Simulation summary

crystal  space group  functional  magnetic moment [μB per atom]
MgGa2O4  P4122  HSE06  0.00
ZrPd2Cu  I4/mmm  r2SCAN  0.00